Simulation summary

## β-Si3N4(0001) with 6.0 NH2 and 6.0 NH per nm², band of the Si-N stretch of NH2 bonded to Si (mixed with the motion of the slab's own bonds; the higher in wavenumber of 2 such; 2 modes per cell) at the reacting site after the step N-HfCl(NH2)2* + NH3 → N-Hf(NH2)3* + HCl (earlier: HfCl4 binds at N-H and loses Cl as HCl, then NH3 replaces the grafted group's Cl with NH2, releasing HCl (twice)), 1.5 nm² cell
r²SCAN+rVV10 results
remark: such values missed their lab check in r2SCAN+rVV10; the product may have lower forms; less sure, as it couples to atoms that were held
harmonic wavenumber (intensity-weighted mean): 858 cm-1